{"compound": "transition state of the gas-phase silylation Pt(CH3)2(cod) + SiH2Cl2 → Pt(SiHCl2)(CH3)(cod) + CH4", "system": "singlet path, step 2 of 2; cod: 1,5-cyclooctadiene", "method": "ωB97X-D3(BJ)", "absolute frequency of the imaginary mode [cm⁻¹]": 917, "Pt–H distance for the extra bond between the two reactants [angstrom]": 1.60, "Mayer bond index of the additional Pt–H bond joining the two reactants": 0.58, "C–Si distance for the extra bond between the two reactants [angstrom]": 2.78, "Mayer bond index of the additional C–Si bond joining the two reactants": 0.12, "sum of Hirshfeld charges on the atoms of the first reactant [e]": 0.23}